According to SevenNet-l3i5 (machine-learned potential), Ba2CdO3 in I4/mmm (remark: without LO-TO splitting) has an ω_max(Γ) of 477 cm^-1. According to PET-MAD-S 1.6 (machine-learned potential), VTaSi2 in R-3m, No. 166 (remark: without LO-TO splitting) has an ω_max(Γ) of 400 cm^-1. At the DFT-PBEsol level, Y5NiTe4 in I4/m (remark: without LO-TO splitting) shows an ω_max(Γ) of 189 cm^-1. According to SevenNet-0 (machine-learned potential), Cu2AgTi in Pmm2, No. 25 (remark: without LO-TO splitting) has an ω_max(Γ) of 238 cm^-1.